C interstitial solute at the 22° (10 -9 -1 7)/(5 -11 6 7) asymmetric GB in hcp-Ru, number 20 of 101 candidate sites, most stable first, ranked by a machine-learned force field, solute areal density 0.84 nm⁻² by r2SCAN (remark: not checked against measurements) -> solute segregation energy with respect to the most stable solute site in bulk Ru (negative for attraction) -1.33 eV